Calculations on V2O5 (space group C2/m) (wavelength: 248, thickness: 2000, diameter: 80, bias: 5, gap: HSE06, bands: semilocal) with a photodiode's simulation (drift-diffusion, with HSE06's gap and AMSET on r²SCAN's bands) yield a quantum efficiency at 248 nm of 100 %.